First-principles data

gas-phase dissociative electron attachment e⁻ + GaH3(NMe3) → GaH2(NMe3) + H⁻ | PBE0-D3(BJ)//ωB97X-D3(BJ) (remark: not checked against measurements) | thermochemical threshold energy at 0 K: 2.84 eV